First-principles data

the reactant complex of the gas-phase abstraction AlH(CH3)2 + Br → AlH(CH2)(CH3) + HBr, doublet by ωB97X-D3(BJ) → C–H distance (bond broken in the reaction) 1.09 angstrom, C-H Mayer bond order (bond broken by the reaction) 0.95, distance between the Br and H atoms that become bonded in the reaction 3.42 angstrom, Mayer bond order (MBO) of the Br–H bond created during the reaction 0.00
abstraction TS for Ta(CH3)3Cl2(g) + CH3(g) → Ta(CH2)(CH3)2Cl2(g) + CH4(g), on the S = 1/2 spin surface by ωB97X-D3(BJ) → length of the breaking C–H bond 1.30 angstrom, breaking-bond C-H MBO 0.56, incipient C–H bond distance 1.41 angstrom, MBO(C···H) for the bond being formed 0.48
transition state of the gas-phase abstraction Ni(Me-amd)2 + OH → Ni(CH3NC(CH2)NCH3)(Me-amd) + H2O, doublet path; Me-amd: N,N'-dimethylacetamidinate by ωB97X-D3(BJ) → length of the breaking C–H bond 1.46 angstrom, breaking-bond C-H MBO 0.51, incipient O–H bond distance 1.24 angstrom, MBO(O···H) for the bond being formed 0.46
the gas-phase abstraction Al(C2H5)3 + O → Al(C2H4)(C2H5)2 + OH by ωB97X-D3(BJ) → reacting C-H bond length in reactant 1 1.10 angstrom, Mayer bond index for the C-H bond that reacts in the first reactant 0.96, q(Al) (Hirshfeld, reactant 1) 0.57 e, partial charge on the reacting carbon atom of the first reactant (Hirshfeld) -0.12 e
reactant complex of the gas-phase abstraction Ru(cod)(CO)3 + Cl → Ru(cyclo[CH2CH2CHCHCH2CHCHCH])(CO)3 + HCl, doublet; cod: 1,5-cyclooctadiene by ωB97X-D3(BJ) → C–H distance (bond broken in the reaction) 1.10 angstrom, C-H Mayer bond order (bond broken by the reaction) 0.92, distance between the Cl and H atoms that become bonded in the reaction 2.60 angstrom, Mayer bond order (MBO) of the Cl–H bond created during the reaction 0.02
abstraction Al(C2H5)3(g) + NH2(g) → Al(CH3CH)(C2H5)2(g) + NH3(g) by ωB97X-D3(BJ) → reacting C-H bond length in reactant 1 1.11 angstrom, Mayer bond index for the C-H bond that reacts in the first reactant 0.90, q(Al) (Hirshfeld, reactant 1) 0.57 e, partial charge on the reacting carbon atom of the first reactant (Hirshfeld) -0.26 e
vapor-phase oxidative addition (OA) step Mo(CH2CHCHCH2)2 + CH4 → MoH(CH2CHCHCH2)2(CH3) by ωB97X-D3(BJ) → product C-H distance for the bond that was broken 2.09 angstrom, MBO of the broken C–H bond in the product 0.05, newly formed Mo–C bond distance in the product 2.20 angstrom, MBO of the newly formed Mo–C bond in the product 1.02, newly formed Mo–H bond distance in the product 1.67 angstrom, MBO of the newly formed Mo–H bond in the product 0.82
transition state of the gas-phase abstraction Cu(dmap)2 + OH → Cu(CH3N(CH3)CHCH(CH3)O)(dmap) + H2O, singlet path; dmap: 1-dimethylamino-2-propoxide by ωB97X-D3(BJ) (remark: spin-contaminated) → length of the breaking C–H bond 1.22 angstrom, breaking-bond C-H MBO 0.65, incipient O–H bond distance 1.36 angstrom, MBO(O···H) for the bond being formed 0.35
the reactant complex of the gas-phase abstraction Pt(MeCp)(CH3)3 + Br → Pt(cyclo[C(CH2)CHCHCHCH])(CH3)3 + HBr, doublet by ωB97X-D3(BJ) → C–H distance (bond broken in the reaction) 1.11 angstrom, C-H Mayer bond order (bond broken by the reaction) 0.93, distance between the Br and H atoms that become bonded in the reaction 3.12 angstrom, Mayer bond order (MBO) of the Br–H bond created during the reaction 0.00
gas-phase abstraction Pt(MeCp)(CH3)3 + O → Pt(cyclo[C(CH2)CHCHCHCH])(CH3)3 + OH by ωB97X-D3(BJ) → reacting C-H bond length in reactant 1 1.10 angstrom, Mayer bond index for the C-H bond that reacts in the first reactant 0.95, q(Pt) (Hirshfeld, reactant 1) 0.49 e, partial charge on the reacting carbon atom of the first reactant (Hirshfeld) -0.11 e
product complex of the gas-phase abstraction Al(CH3CH(CH3)O)(CH3)2 + O → Al(CH3C(CH3)O)(CH3)2 + OH, S = 1 by ωB97X-D3(BJ) → C–H distance (bond broken in the reaction) 4.40 angstrom, C-H Mayer bond order (bond broken by the reaction) 0.00, distance between the O and H atoms that become bonded in the reaction 0.96 angstrom, Mayer bond order (MBO) of the O–H bond created during the reaction 0.94
pre-reaction complex of the gas-phase abstraction Zr(N(CH3)2)4 + H → Zr(CH3NCH2)(N(CH3)2)3 + H2, multiplicity = 2 by ωB97X-D3(BJ) → C–H distance (bond broken in the reaction) 1.10 angstrom, C-H Mayer bond order (bond broken by the reaction) 0.95, hydrogen–hydrogen distance for the bond formed by the reaction 2.58 angstrom, MBO(H–H) for the bond made in the reaction 0.00
reactant complex of the gas-phase abstraction Ru(cymene)(chd) + CH3 → Ru(cyclo[C(CH(CH3)2)CHCHC(CH2)CHCH])(chd) + CH4, doublet; chd: 1,3-cyclohexadiene, cymene: p-cymene by ωB97X-D3(BJ) → C–H distance (bond broken in the reaction) 1.10 angstrom, C-H Mayer bond order (bond broken by the reaction) 0.95, distance between the C and H atoms that become bonded in the reaction 2.80 angstrom, Mayer bond order (MBO) of the C–H bond created during the reaction 0.02
product complex of the gas-phase abstraction Co(tmeda)Cl2 + NH2 → Co(CH3N(CH2)CH2CH2N(CH3)CH3)Cl2 + NH3, triplet; tmeda: tetramethylethylenediamine by ωB97X-D3(BJ) (remark: spin-contaminated) → C–H distance (bond broken in the reaction) 3.20 angstrom, C-H Mayer bond order (bond broken by the reaction) 0.00, distance between the N and H atoms that become bonded in the reaction 1.01 angstrom, Mayer bond order (MBO) of the N–H bond created during the reaction 0.97
the reactant complex of the gas-phase abstraction Rh(EtCp)(CO)2 + CH3 → Rh(cyclo[C(CHCH3)CHCHCHCH])(CO)2 + CH4, doublet by ωB97X-D3(BJ) → C–H distance (bond broken in the reaction) 1.10 angstrom, C-H Mayer bond order (bond broken by the reaction) 0.93, distance between the C and H atoms that become bonded in the reaction 2.89 angstrom, Mayer bond order (MBO) of the C–H bond created during the reaction 0.00
transition state of the gas-phase abstraction Rh(EtCp)(CO)2 + H → Rh(cyclo[C(CH2CH2)CHCHCHCH])(CO)2 + H2, on the S = 1/2 spin surface by ωB97X-D3(BJ) → length of the breaking C–H bond 1.40 angstrom, breaking-bond C-H MBO 0.43, hydrogen–hydrogen separation in the developing bond 0.92 angstrom, Mayer bond-order index for the developing H-H bond 0.57
Cu(acac)2 + Cl → Cu(CH3C(O)CHC(CH2)O)(acac) + HCl in the gas phase, acac: acetylacetonate by ωB97X-D3(BJ) → reacting C-H bond length in reactant 1 1.10 angstrom, Mayer bond index for the C-H bond that reacts in the first reactant 0.95, q(Cu) (Hirshfeld, reactant 1) 0.65 e, partial charge on the reacting carbon atom of the first reactant (Hirshfeld) -0.11 e
Co(tmeda)Cl2 + Cl → Co(CH3N(CH3)CH2CHN(CH3)CH3)Cl2 + HCl (gas-phase abstraction), tmeda: tetramethylethylenediamine by ωB97X-D3(BJ) → reacting C-H bond length in reactant 1 1.11 angstrom, Mayer bond index for the C-H bond that reacts in the first reactant 0.93, q(Co) (Hirshfeld, reactant 1) 0.26 e, partial charge on the reacting carbon atom of the first reactant (Hirshfeld) -0.02 e
transition state of the gas-phase abstraction Pt(CH3)2(cod) + O → Pt(cyclo[CH2CH2CHCHCH2CHCHCH])(CH3)2 + OH, triplet path; cod: 1,5-cyclooctadiene by ωB97X-D3(BJ) → length of the breaking C–H bond 1.31 angstrom, breaking-bond C-H MBO 0.55, incipient O–H bond distance 1.22 angstrom, MBO(O···H) for the bond being formed 0.46
reactant complex of the gas-phase abstraction Al(CH3CH(CH3)O)(CH3)2 + Br → Al(CH3C(CH3)O)(CH3)2 + HBr, multiplicity = 2 by ωB97X-D3(BJ) → C–H distance (bond broken in the reaction) 1.11 angstrom, C-H Mayer bond order (bond broken by the reaction) 0.92, distance between the Br and H atoms that become bonded in the reaction 3.22 angstrom, Mayer bond order (MBO) of the Br–H bond created during the reaction 0.00